Computed values

LaPdSb [P6$_{3}$mc, no. 186] by r2SCAN+rVV10 → calculated energy band gap 0.00 eV